{"formula": "SnNi₆W", "sg": "P4/mmm", "xc": "HISS", "calculated band gap [eV]": 0.00}
{"formula": "BiSnAg", "sg": "F4̄3m", "xc": "sX-LDA", "calculated band gap [eV]": 0.00}
{"formula": "fluorite-type CoSi₂", "xc": "sX-LDA", "calculated band gap [eV]": 0.00}
{"formula": "HfSi₄C₅", "sg": "Cm", "case": "on the lattice of GeSi4C5", "xc": "HISS+SOC", "calculated band gap [eV]": 0.00}
{"formula": "hexagonal CdSe", "case": "-2.25% uniaxial strain along [11-20]", "xc": "DD-r2SCANH", "calculated band gap [eV]": 1.59, "lab value": "unstrained CdSe (hexagonal, P63mc): band gap = 1.74 eV"}
{"formula": "RuLa", "sg": "P6₃/mmc", "xc": "HSEsol", "calculated band gap [eV]": 0.00}
{"formula": "Sn₂ScLiO₆", "sg": "R3", "case": "+2.4% uniaxial strain along [0001], other dimensions held", "xc": "hybrid DFT (HSE06)", "calculated band gap [eV]": 4.17}
{"formula": "Cd5ZnTe4Se2", "sg": "Cm", "xc": "HISS+SOC", "calculated band gap [eV]": 1.49}
{"formula": "Pb₆S₂SeTe₃", "sg": "C2/m", "xc": "hybrid DFT (HSE06)", "calculated band gap [eV]": 1.04}
{"formula": "NiNbGe", "sg": "I4/mmm", "xc": "hybrid DFT (HSE06)", "calculated band gap [eV]": 0.00}
{"formula": "CuBr3", "sg": "R-3m", "xc": "LAK", "calculated band gap [eV]": 0.00}
{"formula": "NiPrB₂", "sg": "Amm2", "case": "on the lattice of PrNiC2", "xc": "hybrid DFT (HSE06)", "calculated band gap [eV]": 0.00}
{"formula": "AuKRbSb", "sg": "P2₁/m", "case": "on the lattice of RbKAuAs", "xc": "DD-RSH-CAM", "calculated band gap [eV]": 1.86}
{"formula": "SnGe3RuP4", "sg": "P1", "xc": "hybrid DFT (HSE06)", "calculated band gap [eV]": 1.70}
{"formula": "TiCaSb₂", "sg": "R3m", "xc": "r2SCAN+SOC", "calculated band gap [eV]": 0.00}
{"formula": "W3SiGe5", "sg": "C2", "xc": "HISS+SOC", "calculated band gap [eV]": 0.00}
{"formula": "antifluorite Li₂Te", "xc": "DSH", "calculated band gap [eV]": 3.87}
{"formula": "CdB₂TiO₆", "sg": "R3̄", "xc": "evGW0@r2SCAN", "calculated band gap [eV]": 5.45}
{"formula": "ordered Ba₀.₂₅Sr₀.₅Ca₀.₂₅Se", "sg": "P2/m", "xc": "DFT (r2SCAN)", "calculated band gap [eV]": 2.50}
{"formula": "NbVMo2", "sg": "Imm2", "xc": "hybrid DFT (HSE06)", "calculated band gap [eV]": 0.00}
{"formula": "Ni₅Cr", "sg": "Cmmm", "xc": "DFT (r2SCAN)", "calculated band gap [eV]": 0.00}
{"formula": "Ag2CuPSe4", "sg": "I-4", "xc": "hybrid DFT (HSE06)", "calculated band gap [eV]": 1.44}
{"formula": "HgCu₂GeS₂Te₂", "sg": "Fmm2", "case": "+1.6% biaxial strain in the (010) plane", "xc": "hybrid DFT (HSE06)", "remark": "doubtful", "calculated band gap [eV]": 0.56}
{"formula": "ordered In₀.₆Al₀.₄P₀.₆As₀.₄", "sg": "R3m", "case": "at 1.5 GPa", "xc": "DFT (PBEsol)", "calculated band gap [eV]": 0.74}